W₅Mo₇ in P2/m by EAM (force field) (remark: without LO-TO splitting) → top optical phonon 274 cm⁻¹
AgAuNiSb in P3m1 by r²SCAN (remark: without LO-TO splitting) → top optical phonon 230 cm⁻¹